Simulation summary

Q: What does r2SCAN give for neutral antisite tungsten on the molybdenum sublattice (W_Mo) in WMoSSe3 [P21/m, No. 11] (24-atom supercell, elemental reference states) (remark: doubtful: it includes the strain energy of another functional's geometry)?
A: The E_form is 0.4 eV.

Q: What does r2SCAN give for a neutral Au vacancy (site 2 of 3) in Au6Si [P4/mmm] (28-atom cell, Si-rich)?
A: The E_form is 0.4 eV.

Q: What does PET-OMAD-S (machine-learned potential) give for neutral antisite hafnium on the tantalum sublattice (Hf_Ta) in Hf5Ta2C7 [P-1, No. 2] (28-atom supercell, elemental reference states)?
A: The E_form is -0.4 eV.

Q: What does r2SCAN give for a neutral Te-on-Sn antisite in Pb3SnSeTe3 [Pmm2] (32-atom cell, from the pure elements) (remark: doubtful)?
A: The E_form is 1.6 eV.